Computed values

- Ba8As5F (I-4), electrons: HSE06 with spin–orbit coupling Seebeck coefficient S at T = 600 K and doping concentration 1e+18 cm⁻³ -504 μV/K, Seebeck coefficient S at T = 600 K and doping concentration 1e+19 cm⁻³ -309 μV/K, Seebeck coefficient S at T = 600 K and doping concentration 1e+20 cm⁻³ -140 μV/K, Seebeck coefficient S at T = 600 K and doping concentration 1e+21 cm⁻³ -52 μV/K